Computed values

Calculations on a free-standing ZrO2 slab (parent phase: polar orthorhombic Pca21, orientation: (111), cation layers: 4) (polarization along the c axis, (1×2) surface cell, 1 O²⁻ added to the positive side and 1 removed from the negative side per 92 Å²) with r2SCAN+rVV10 (remark: the same calculation in HSE06 missed its lab check; the k-mesh can miss a band edge) yield an ionisation energy from the bulk band edge (polarisation's positive face) of 7.37 eV and an ionization energy from the bulk VBM at the negative polar surface of 7.14 eV. Calculations on a free-standing (101) film of 8 cation layers cut from polar orthorhombic (Pca21) Hf0.5Zr0.5O2 (polar axis c, Hf and Zr in alternate planes, with 1 × (O replaced by N on the positive face and O replaced by F on the negative face) per 37 Å² cell) with one-shot HSE06 on r2SCAN+rVV10 orbitals and geometries (remark: not checked against measurements; the k-mesh can miss a band edge) yield an ionization potential (IP) on the positive-polarization side of 7.09 eV, an ionization potential of the negatively polarized surface of 7.72 eV, a depth of the conduction band minimum below the vacuum level of the positive polar face of 2.20 eV, a depth of the conduction band minimum below the vacuum level of the negative polar face of 2.83 eV and a theoretical E_g (counting any surface states) of 4.89 eV. Calculations on a slab model of the tetragonal HfO2 (001) surface (P42/nmc, free-standing, 8 cation layers) (Miller indices referred to a 3.6 × 3.6 × 5.2 Å cell, 2 H2O adsorbed per 25 Å² surface cell on each side) with r2SCAN+rVV10 (remark: the same calculation in HSE06 missed its lab check; it may have no barrier to the lower form; sensitive to the arrangement of H; only metastable; the k-mesh can miss a band edge) yield an E_vac − E_VBM(bulk) averaged over both surfaces of 6.76 eV.